{"compound": "bare Mo(110)", "system": "reaction C4H9S* + H2O → BuSH + OH* at a full inhibitor layer of butanethiol (bound by BuSH → C4H9S* + ½ H2; 5.9 per nm²), 1.54 nm² cell, gas at 10 Pa", "method": "transition-state theory on optB88-vdW//r2SCAN+rVV10", "remark": "r2SCAN+rVV10 missed its lab check on layers' densities and losses", "Arrhenius activation energy of desorption of the gaseous product (250 °C) [eV]": 1.28, "log10 of the rate constant of desorption of the gaseous product in s⁻¹ (250 °C)": 7.1}
{"compound": "ZrO2 with the monoclinic P21/c structure, Mn acceptors on 3.12% of the cation sublattice, O-site vacancies (1.56%) providing charge compensation", "system": "stress-free, one quasi-random Zr31MnO63 cell", "method": "r2SCAN+rVV10", "effective coordination number of Mn": 5.7, "mean bond length of Mn [Å]": 2.163, "effective coordination number of Zr": 6.6, "mean bond length of Zr [Å]": 2.139, "effective coordination number of O": 3.4, "mean bond length of O [Å]": 2.140}
{"compound": "zincite (ZnO)", "system": "point defect C_O, charge -1, spin 1/2, about C1 symmetry, nucleus: C with 4 Zn at 1.95 to 1.97 Å, part of the defect and with the most spin", "method": "DFT-HSE06", "principal ¹³C hyperfine value (smallest in size) [MHz]": -15.7, "principal ¹³C hyperfine value (middle in size) [MHz]": -16.2, "principal ¹³C hyperfine value (largest in size) [MHz]": 148, "core-polarization part of the isotropic ¹³C hyperfine coupling [MHz]": -64.9}
{"compound": "an extra Be atom in amorphous SiO2", "system": "charge 0, mean over cells' lowest sites", "method": "PBEsol on r2SCAN geometries", "remark": "not checked against measurements; a learned potential made the glass", "solution energy (against bulk Be) [eV]": 0.31, "solution energy (against a free Be atom) [eV]": -3.67}
{"compound": "Al(CH2CHCH2)(CH3)2* dissociation into Al(CH3)2* and CH2CHCH2* on the Al/Ni-terminated NiAl(110) surface", "method": "rev-vdW-DF2", "remark": "this method missed its lab check; the saddle has no imaginary mode on a rigid slab", "activation barrier from the adsorbed reactant [eV]": 0.32, "energy of the transition state relative to the gas-phase reactant [eV]": -1.03}
{"compound": "bare monoclinic-phase HfO2 (-111) substrate", "system": "Si atom (in C3H9Si; bonded to 3 C, and to O of the surface) of reacted SiMe3(NHSiMe3) (split into C3H9Si (on O) and C3H10NSi (on Hf)), coverage 0.76 per nm²", "method": "r2SCAN ΔSCF on r2SCAN+rVV10 geometries", "remark": "its lab check passed, but had no case like this; other products may be lower", "core-level Si 2p3/2 binding energy (from the vacuum level of the adsorbate-free surface, calibrated to one measured line) [eV]": 106.16}
{"compound": "Si", "space_group": "Fd-3m", "system": "coherent twin boundary on (111), under 3% compressive strain along the plane's normal, counting the work against that constant stress, repeated every 34 Å", "method": "TASK on r2SCAN geometries", "remark": "not checked against measurements; a shift away from the gap comes only from the repetition", "computed band gap narrowing [eV]": -0.021, "valence band edge relative to the perfect crystal's [eV]": -0.009, "conduction band edge relative to the perfect crystal's [eV]": 0.013}
{"compound": "Cu2O(100) with 5.6×10¹⁴ cm⁻² bridging OH (copper native oxide model)", "system": "reaction Mo(NMe2)4 → Mo(NMe2)3* + NMe2* (with further changes of bonds; Mo(NMe2)4 = tetrakis(dimethylamido)molybdenum), 1.43 nm² cell, gas at 10 Pa", "method": "transition-state theory on r2SCAN+rVV10", "remark": "this method missed its lab check on sticking probabilities; a lower path may exist; its electronic state is in doubt; with estimated vibrations", "log10 of the prefactor of the reaction from the adsorbed state in s⁻¹ (250 °C)": 10.7, "log10 of the rate constant of the reaction from the adsorbed state in s⁻¹ (250 °C)": 3.9}
{"compound": "amorphous Ga-Zn oxide (Ga:Zn = 1:1)", "system": "Zn atom (neighbours O at 1.94, 1.98 and 2.01 Å; H at 1.70 Å; nearest metal Ga at 2.81 Å; 1.7 Å from the defect) at an O vacancy holding two H (charge 0; as two H on metals; the missing O was bonded to 2 Ga and 1 Zn; nearest metals Ga at 1.8 Å, Zn at 1.9 Å, Ga at 2.2 Å, Zn at 3.2 Å and Ga at 3.2 Å)", "method": "HSE06 ΔSCF on r2SCAN geometries", "remark": "not checked against measurements; a learned potential made the glass", "core-level Zn 2p binding-energy shift (relative to its element's mean in the defect-free film) [eV]": 0.07}
{"compound": "isolated neutral B–Mo atom pair", "system": "lowest electronic state found, relative to the separate atoms", "method": "scalar-relativistic CCSD(T)", "remark": "not checked against measurements", "interaction energy (0.4 Å apart) [eV]": 865.3, "interaction energy (0.45 Å apart) [eV]": 624.9, "interaction energy (0.5 Å apart) [eV]": 462.7, "interaction energy (0.6 Å apart) [eV]": 268.4, "interaction energy (0.7 Å apart) [eV]": 160.5, "interaction energy (0.8 Å apart) [eV]": 95.76}
{"compound": "gas-phase reaction SiBr4 → SiBr3 + Br", "method": "ωB97M(2)//PBE0-D3(BJ)", "bond dissociation enthalpy at 298 K [kJ/mol]": 370.0}
{"compound": "amorphous SiO2 with 4.1 OH per nm²", "system": "reaction O-H* + Mo(cht)(CO)3 → O-Mo(CO)3(cht·H)* (Mo(cht)(CO)3 = tricarbonyl(cycloheptatriene)molybdenum) at a full inhibitor layer of trimethoxy(propyl)silane (bound by Si(nPr)(OMe)3 + H* → SiC5H13O2* + CH4O; 2.8 per nm²), less one molecule per cell,, 1.45 nm² cell", "method": "HSE06-D3(BJ)//r2SCAN+rVV10", "remark": "not checked against measurements; one patch of a glass that a learned potential made; the slab has a lower form", "reaction energy (from the separated reactants to the adsorbed products) [eV]": -0.31}
{"compound": "amorphous InGaZnO4 of low density (5.24 g/cm³)", "system": "mean spectrum of 8 random O atoms, defect-free, quenched sample 1, 1 eV broadening, energy scale calibrated to ZnO's measured peak", "method": "r2SCAN with a full core hole", "remark": "not checked against measurements; a learned potential made the glass", "peak cross-section of the O K-edge absorption (the only peak) [Mb]": 0.94}
{"compound": "bare AlN(10-10)", "system": "Al atom (in AlCl2; bonded to 2 Cl, and to 2 N and Al of the surface) of reacted AlCl3 (split into AlCl2 (on Al and N) and Cl (on Al)), coverage 1.08 per nm²", "method": "r2SCAN+rVV10", "remark": "other products may be lower", "shortest bond length Al-Cl [Å]": 2.15, "longest bond length Al-Cl [Å]": 2.24, "shortest bond length Al-N (to the surface) [Å]": 1.89, "longest bond length Al-N (to the surface) [Å]": 1.91, "bond length Al-Al (to the surface) [Å]": 2.44, "height above the adsorbate-free surface's top heavy atom [Å]": 1.3}
{"compound": "alpha-ThSi2-type LaSi2", "system": "(001) top surface, current in that plane and perpendicular to [100], single crystal with fully diffuse surfaces", "method": "r2SCAN + a Boltzmann size-effect model", "remark": "not checked against measurements; its bulk resistivity comes from a calculation that missed its lab check", "square-wire resistivity at 295 K (5 nm wide) [μΩ cm]": 45.2, "square-wire resistivity at 295 K (10 nm wide) [μΩ cm]": 33.8, "square-wire resistivity at 295 K (20 nm wide) [μΩ cm]": 27.8}
{"compound": "reaction Ru(cymene)(chd)(g) + 2 CH3CH2OH(g) → Ru(s) + C6H6(g) + 2 CH3CHO(g) + 5 C2H4(g)", "system": "chd: 1,3-cyclohexadiene, cymene: p-cymene", "method": "optB88-vdW//rev-vdW-DF2", "remark": "this method missed its lab check, putting depositions too far uphill", "electronic reaction energy [eV]": 3.70, "reaction free energy with each gas at 1 bar (200 °C) [eV]": -0.90, "reaction free energy with each gas at 1 bar (300 °C) [eV]": -1.74, "reaction free energy with each gas at 1 bar (400 °C) [eV]": -2.58}
{"compound": "a-TiO2 (4.1 OH/nm²) after the reaction O-H* + Ru(EtCp)2 → O-Ru(EtCp)* + EtCpH", "system": "reaction Ru(EtCp)* + H2 → RuH(EtCp)* + H* (with that H on an atom that held the fragment), 1.46 nm² cell, gas at 10 Pa", "method": "transition-state theory on optB88-vdW//r2SCAN+rVV10", "remark": "not checked against measurements; one patch of a glass that a learned potential made", "log10 of the reverse rate constant in s⁻¹ (250 °C)": 5.3}
{"compound": "bare W(110)", "system": "reaction [C2H3O2]* + HfCl4 → Cl* + [C2H3O2]HfCl3* at a full inhibitor layer of acetic acid (bound by AcOH → C2H3O2* + ½ H2; 7.4 per nm²), less one molecule per cell,, 1.48 nm² cell", "method": "rev-vdW-DF2//r2SCAN+rVV10", "remark": "not checked against measurements", "transition-state energy (relative to the separated reactants) [eV]": 1.03, "activation barrier (from the adsorbed state) [eV]": 1.35, "reaction energy (from the separated reactants to the adsorbed products) [eV]": 0.77}
{"compound": "a-In-Ga-O (cation ratio In:Ga = 1:1)", "system": "In atom (bonded to 5 O; to 6 O without the defect; 2.39 Å from the defect) at an O vacancy holding two H (charge +2; as one H on metal and a hydroxyl; the missing O was bonded to 1 In and 2 Ga; nearest metals Ga at 1.8 Å, Ga at 1.9 Å, In at 2.4 Å, Ga at 3.4 Å and In at 3.8 Å)", "method": "HSE06 on r2SCAN geometries", "remark": "such values missed their lab check, which had only other elements; a learned potential made the glass", "quadrupole coupling C_Q of ¹¹⁵In [MHz]": 307}
{"compound": "a-In-Zn-O (cation ratio In:Zn = 1:2)", "system": "Zn atom (neighbours O at 1.88, 1.92 and 1.92 Å; nearest metal Zn at 3.05 Å; 2.42 Å from the defect) at an O vacancy (charge +1; the missing O was bonded to 1 In and 3 Zn; nearest metals In at 2.2 Å, Zn at 2.4 Å, Zn at 2.5 Å, Zn at 2.6 Å and Zn at 3.3 Å)", "method": "LAK on r2SCAN geometries", "remark": "not checked against measurements; a learned potential made the glass; the structure isn't a minimum in HSE06; it may ionize in a larger cell; the isotropic part lacks core polarization; this form is never the stable one in HSE06", "isotropic ⁶⁷Zn hyperfine coupling [MHz]": 4.6, "principal ⁶⁷Zn hyperfine value (smallest in size) [MHz]": 1.0, "principal ⁶⁷Zn hyperfine value (middle in size) [MHz]": 2.1, "principal ⁶⁷Zn hyperfine value (largest in size) [MHz]": 10.8}
{"compound": "amorphous form of In2O3", "system": "O atom (of a hydroxyl; neighbours In at 2.17 Å (which has 5 O), In at 2.19 Å (5 O), In at 2.61 Å (6 O); H at 0.971 Å; 0.97 Å from the defect) at an O vacancy holding two H (charge +2; as one H on metal and a hydroxyl; the missing O was bonded to 4 In; nearest metals In at 1.9 Å, In at 2.2 Å, In at 2.3 Å, In at 2.5 Å and In at 3.7 Å)", "method": "DFT-r2SCAN", "remark": "such values missed their lab check; a learned potential made the glass", "quadrupole coupling C_Q of ¹⁷O [MHz]": -5.78, "field-gradient asymmetry η": 0.81}
{"compound": "the reaction Al(CH3CH(CH3)O)I* → Al(CH3CH(CH3)O)* + I* on Al-terminated γ-TiAl(110)", "method": "harmonic transition-state theory on r2SCAN+rVV10//rev-vdW-DF2", "remark": "the same calculation in rev-vdW-DF2 missed its lab check on barriers; the slab's lower magnetic state isn't used", "log10 of the forward rate constant in s⁻¹ (200 °C)": 4.7, "log10 of the forward rate constant in s⁻¹ (300 °C)": 6.1, "log10 of the forward rate constant in s⁻¹ (400 °C)": 7.0, "log10 of the backward rate constant in s⁻¹ (300 °C, per site at unit coverages)": 11.7}
{"compound": "unsupported 5-cation-layer ZrO2 (-111) slab cleaved from the monoclinic P21/c phase", "system": "with 1 NH3 taken up on each face per 44 Å² cell", "method": "LDA on r2SCAN+rVV10 geometries", "remark": "not checked against measurements", "surface energy (mean of both faces, relative to the crystal and free NH3 at 0 K) [J/m2]": 0.78, "energy relative to the bulk monoclinic (P21/c) phase and free NH3 at 0 K [meV per cation]": 215.7, "energy change from the bare film (per NH3 taken up, negative if favorable) [eV]": -1.426}
{"compound": "dissociative ionization of gaseous GeHCl2 into GeHCl + Cl⁺ + 2 e⁻ by electron impact", "method": "CCSD(T)//ωB97X-D3(BJ)", "remark": "not checked against measurements", "thermochemical threshold energy at 0 K [eV]": 15.42}
{"compound": "In-Ga-Zn oxide (amorphous, 10:1:1 metal atomic ratio)", "system": "O atom (bonded to 2 Ga and 1 Zn; 2.84 Å from the defect) at an O vacancy holding two H (charge 0; as two H on metals; the missing O was bonded to 2 In, 1 Ga and 1 Zn; nearest metals Ga at 2.2 Å, Zn at 2.2 Å, In at 2.2 Å, In at 2.3 Å and In at 3.6 Å)", "method": "DFT-r2SCAN", "remark": "not checked against measurements; a learned potential made the glass; with the core hole its sign may differ", "initial-state O 1s binding-energy shift (relative to its element's mean in the defect-free film) [eV]": 0.41, "initial-state O 1s binding-energy shift (relative to the same atom without the defect) [eV]": -0.01}
{"compound": "decomposition of SiHCl3* into SiCl3* and H* over the Mo/Si-terminated (110) facet of MoSi2 in its tetragonal phase", "method": "optB88-vdW//rev-vdW-DF2", "remark": "the same calculation in rev-vdW-DF2 missed its lab check; the saddle is mainly another motion than the bond's breaking", "activation barrier from the adsorbed reactant [eV]": 0.16, "energy of the transition state relative to the gas-phase reactant [eV]": -1.61}
{"compound": "gaseous HfF4(NH3)", "system": "name: amminetetrafluorohafnium", "method": "ωB97M-V//ωB97X-D3(BJ)", "remark": "not checked against measurements", "vertical ionization energy [eV]": 12.99, "adiabatic ionization energy (the cation is in loosely held pieces) [eV]": 10.54}
{"compound": "pseudomorphic V on TiN(111), with a full layer of O in the places of the next N", "system": "2 monolayers", "method": "r2SCAN+rVV10", "remark": "an idealized termination", "work function [eV]": 3.59, "shortest distance from the first layer to substrate O [Å]": 2.11, "Bader charge per atom of the first layer [e]": 0.65, "magnitude of the top layer's Hirshfeld spin moment per atom [μB]": 2.52, "top layer's d-band centre relative to the Fermi level [eV]": 0.87}
{"compound": "dissociative electron capture by gaseous SeOF2 to give SeF2 + O⁻", "method": "B2GP-PLYP-D3(BJ)//ωB97X-D3(BJ)", "remark": "not checked against measurements", "thermochemical threshold energy at 0 K [eV]": 3.11}
{"compound": "oxygen vacancy near the Al2O3/Ge(001) interface", "system": "1.4 Å into the amorphous Al2O3 from interface 1, the upper (001) face of Ge against Al2O3, at a site bonded to 1 Al + 1 Ge", "method": "DFT-HSE06", "remark": "one site in one model; a metastable level; includes a wider rearrangement of the stack; the carrier is trapped on other atoms nearby; not converged with the cell's size; a lower structure may be missing; this method missed its lab check; includes rebonding", "vertical level above valence band of Ge (charge +1 to +2) [eV]": -0.01, "relaxation energy after the vertical transition (charge +1 to +2) [eV]": 0.37, "mass-weighted displacement ΔQ between the charge states (+2/+1) [amu^½ Å]": 6.9}
{"compound": "WSi2", "space_group": "I4/mmm", "system": "free-standing 1.26 nm diameter [110] nanowire, 42 atoms per repeat, as W14Si28", "method": "DFT-r2SCAN", "share of the bulk's bonds lost in the ideal cut (bonds of up to 3.13 Å) [%]": 20, "share of undercoordinated atoms in the ideal cut [%]": 64}
{"compound": "(Y, F)-codoped HfO2 in the antipolar Pbca structure (3.12% cation and 1.56% anion substitution, respectively)", "system": "stress-free, one quasi-random Hf31YO63F cell", "method": "DFT-PBEsol", "remark": "not checked against measurements", "computed band gap (counting any defect levels) [eV]": 4.26}